Calculated properties

Task: estimate the r²SCAN result for an O atom (neighbours Ga at 1.88 Å (which has 4 O), In at 2.12 Å (6 O), In at 2.25 Å (6 O); 1.91 Å from the defect) at an O vacancy (charge +1; the missing O was bonded to 1 In and 2 Ga; nearest metals Ga at 1.7 Å, Ga at 2.0 Å, In at 2.3 Å, In at 3.5 Å and In at 3.5 Å) in a-InGaO (In:Ga = 1:1) (remark: a learned potential made the glass; this form is never the stable one in HSE06).
Answer: net s spin on the atom (in its PAW sphere) 0.007 electrons and net p spin on the atom (in its PAW sphere) 0.076 electrons

Task: estimate the one-shot HSE06 on r²SCAN+rVV10 orbitals and geometries result for a slab model of the orthorhombic Pca21 Hf0.5Zr0.5O2 (001) surface (free-standing, 6 cation layers) (polar axis c, Hf and Zr in alternate planes, at -3% biaxial strain, with 1 × (OH⁻ added on the positive face and H⁺ added on the negative face) per 25 Å² cell) (remark: not checked against measurements).
Answer: surface energy (mean of both faces, relative to the equally strained crystal and free H2O at 0 K) 1.22 J/m², energy relative to the bulk monoclinic (P21/c) phase without strain and free H2O at 0 K 476.4 meV per cation and energy of the equally strained crystal that it was cut from relative to the bulk monoclinic (P21/c) phase without strain 160.8 meV per cation

Q: What does LAK on r²SCAN geometries give for an O atom (bonded to 2 In and 1 Ga; 3.27 Å from the defect) at an O vacancy holding one H (charge -1; as H on metal; the missing O was bonded to 2 Ga and 1 Zn; nearest metals Ga at 1.6 Å, Zn at 1.6 Å, Ga at 1.9 Å, Zn at 3.6 Å and Ga at 3.8 Å) in InGaZnO4 (amorphous) (remark: such values missed their lab check; a learned potential made the glass; metals trap two of the electrons, and in HSE06 such forms are almost never as stable as charge +1; includes a lasting rearrangement of the glass)?
A: The quadrupole coupling C_Q of ¹⁷O is 4.13 MHz.

Q: What does r²SCAN-D4//ωB97X-D3(BJ) give for the gas-phase dissociative ionization e⁻ + 1,4-C6H4F2 → C6H3F2 (SMILES Fc1[c]cc(F)cc1) + H⁺ + 2 e⁻ (parent molecule: 1,4-difluorobenzene)?
A: The thermochemical threshold energy at 0 K is 18.29 eV.